Calculated properties

Ca₂CuGa₇ [P-4m2] was studied in DFT-r2SCAN, where its NN Ga–Ga separation equals 2.48 Å, its Cu–Ga nearest-neighbor distance equals 2.52 Å and its Ca–Ga nearest-neighbor distance equals 3.19 Å. C12H6N4O2S [P-1] was studied in r²SCAN+rVV10, where its C–H nearest-neighbor distance equals 1.08 Å, its C–N nearest-neighbor distance equals 1.29 Å, its NN C–C separation equals 1.38 Å and its O–S nearest-neighbor distance equals 1.43 Å. Within r²SCAN+rVV10, AsS5F [P1] is found to have an As–F nearest-neighbor distance of 1.78 Å and a NN S–S separation of 2.03 Å. K₃NaOs₂O₈ [P-3m1] was studied in DFT-r2SCAN, where its Os–O nearest-neighbor distance equals 1.77 Å, its Na–O nearest-neighbor distance equals 2.35 Å and its K–O nearest-neighbor distance equals 2.54 Å. Pt₄SnGe [C2/c] was studied in DFT-r2SCAN, where its Pt–Ge nearest-neighbor distance equals 2.45 Å and its Pt–Sn nearest-neighbor distance equals 2.63 Å. Within DFT-r2SCAN, NaGdOSe [I-4m2] is found to have a Gd–O nearest-neighbor distance of 2.29 Å and a Na–Se nearest-neighbor distance of 2.96 Å. Within DFT-r2SCAN, CaEuO(BO3) [Pnma] is found to have a B–O nearest-neighbor distance of 1.38 Å, a Ca–O nearest-neighbor distance of 2.22 Å and a Eu–O nearest-neighbor distance of 2.25 Å. PbTmInBr₆ [P-31c] was studied in r²SCAN+rVV10, where its Tm–Br nearest-neighbor distance equals 2.76 Å, its Pb–Br nearest-neighbor distance equals 3.02 Å and its In–Br nearest-neighbor distance equals 3.24 Å.